Computed values

With Stillinger-Weber (force field), we obtain for Hg3Zn2S4Te (R3m) an elastic tensor component C44 of 22.71 GPa, a Poisson's ratio νH in the Hill approximation of 0.346, a longitudinal wave speed cL in a polycrystal of 4.192 km/s, a polycrystalline transverse sound velocity of 2.035 km/s and a Debye temperature derived from elastic moduli of 234.2 K. With PET-OMat-S (machine-learned potential), we obtain for Ni2AuIn2 (P3m1) an elastic tensor component C44 of 30.30 GPa, a Poisson's ratio νH in the Hill approximation of 0.359, a longitudinal wave speed cL in a polycrystal of 3.786 km/s, a polycrystalline transverse sound velocity of 1.777 km/s and a Debye temperature derived from elastic moduli of 229.7 K. Calculations on CdAl2 (Fm-3m) with SOGGA yield an elastic tensor component C44 of 14.90 GPa and a Poisson's ratio νH in the Hill approximation of 0.449. Calculations on GaAl2As2Sb (P3m1) with DFT (PBEsol) yield an elastic tensor component C44 of 31.16 GPa, a Poisson's ratio νH in the Hill approximation of 0.265, a Vickers hardness (empirical model) of 5.266 GPa, a longitudinal wave speed cL in a polycrystal of 4.973 km/s, a polycrystalline transverse sound velocity of 2.812 km/s and a Debye temperature derived from elastic moduli of 319.3 K. With DFT (PBEsol), we obtain for HgMnPd (P4/nmm) (remark: not the ground state) an elastic tensor component C44 of -29.14 GPa and a maximum spin magnetic moment on a single atom of 2.837 μ_B. With SevenNet-l3i5 (machine-learned potential), we obtain for LaCoAl4Ge2 (R-3m) an elastic tensor component C44 of 31.26 GPa, a Poisson's ratio νH in the Hill approximation of 0.345, a longitudinal wave speed cL in a polycrystal of 5.169 km/s, a polycrystalline transverse sound velocity of 2.517 km/s and a Debye temperature derived from elastic moduli of 310.8 K. Calculations on BaRuPb2O6 (R-3) with SevenNet-l3i5 (machine-learned potential) yield an elastic tensor component C44 of 28.52 GPa, a Poisson's ratio νH in the Hill approximation of 0.378, a longitudinal wave speed cL in a polycrystal of 3.661 km/s, a polycrystalline transverse sound velocity of 1.622 km/s and a Debye temperature derived from elastic moduli of 212.9 K. Calculations on Hf3S5Te (R3) with PET-OMat-S+D3(BJ) (machine-learned potential) yield an elastic tensor component C44 of 12.32 GPa, a maximum zone-centre vibrational frequency of the computational cell of 314.7 cm⁻¹ and a Poisson's ratio νH in the Hill approximation of 0.200. Calculations on Ba3La (Fm-3m) with AM05 yield an elastic tensor component C44 of 14.15 GPa, a Poisson's ratio νH in the Hill approximation of 0.186, a longitudinal wave speed cL in a polycrystal of 2.369 km/s, a polycrystalline transverse sound velocity of 1.471 km/s and a Debye temperature derived from elastic moduli of 129.8 K. Calculations on TiZnSb (P4/nmm) with PET-OMat-S (machine-learned potential) yield an elastic tensor component C44 of 18.37 GPa and a Poisson's ratio νH in the Hill approximation of 0.331. Calculations on SrAu2ZnGa (I-4m2) with PET-OMat-S (machine-learned potential) yield an elastic tensor component C44 of 18.06 GPa, a Poisson's ratio νH in the Hill approximation of 0.409, a longitudinal wave speed cL in a polycrystal of 2.900 km/s, a polycrystalline transverse sound velocity of 1.137 km/s and a Debye temperature derived from elastic moduli of 136.4 K. Calculations on Rb2InBiBr6 (R3) with PET-MAD-S 1.6 (machine-learned potential) yield an elastic tensor component C44 of 8.48 GPa, a maximum zone-centre vibrational frequency of the computational cell of 153.6 cm⁻¹, a Poisson's ratio νH in the Hill approximation of 0.322, a longitudinal wave speed cL in a polycrystal of 2.303 km/s, a polycrystalline transverse sound velocity of 1.180 km/s and a Debye temperature derived from elastic moduli of 115.3 K. Calculations on ScAuAg (I4mm) with PET-MAD-S 1.6 (machine-learned potential) yield an elastic tensor component C44 of 49.48 GPa and a Poisson's ratio νH in the Hill approximation of 0.315. Calculations on CuGa3Sb2Te2 (P-4m2) with DFT (PBEsol) yield an elastic tensor component C44 of 36.44 GPa, a Poisson's ratio νH in the Hill approximation of 0.278, a longitudinal wave speed cL in a polycrystal of 3.959 km/s, a polycrystalline transverse sound velocity of 2.196 km/s and a Debye temperature derived from elastic moduli of 240.8 K. Calculations on HfRuRh2B (P4/mmm) with MACE-MPA-0 (machine-learned potential) yield an elastic tensor component C44 of 101.4 GPa, a Poisson's ratio νH in the Hill approximation of 0.301, a longitudinal wave speed cL in a polycrystal of 5.737 km/s, a polycrystalline transverse sound velocity of 3.063 km/s and a Debye temperature derived from elastic moduli of 423.8 K. Calculations on Ga4Al2PSb5 (P3m1) with DFT (PBEsol) yield an elastic tensor component C44 of 27.86 GPa, a Poisson's ratio νH in the Hill approximation of 0.264, a Vickers hardness (empirical model) of 4.666 GPa, a longitudinal wave speed cL in a polycrystal of 4.424 km/s, a polycrystalline transverse sound velocity of 2.505 km/s and a Debye temperature derived from elastic moduli of 275.3 K.